Simulation summary

r2SCAN+SOC run on TaMo4Si3 in #15, neutral point defect V_Si (next to 8 Mo and 2 Ta), 32-atom cell, chemical potentials of the pure elements (remark: doubtful: it includes the strain energy of another functional's geometry) finished: defect formation energy = 3.1 eV